LiBiNb2O6 (P4/mmm) was studied in PBE (remark: without LO-TO splitting), where its highest phonon wavenumber at q = 0 (without LO–TO splitting) equals 670 cm⁻¹.